According to DFT (r2SCAN), GaAgPt2 [P4/mmm] has a unit cell dimension a of 2.895 angstrom, a c of 7.358 angstrom, a density ρ of 15.28 g/cm^3, a nearest-neighbor distance averaged over all atoms of 2.678 angstrom and an average bond length from Ga to its 12 closest atoms of 2.702 angstrom.
At the HSE06+D3 level, a two-dimensional crystal of NiO2 (double layer, interlayer rotation 180°, O at the Ni top site) shows a unit cell dimension a of 2.757 angstrom, a nearest-neighbor distance averaged over all atoms of 1.846 angstrom, a thickness between the outermost atoms of 6.480 angstrom and a center-to-center interlayer distance of 4.610 angstrom.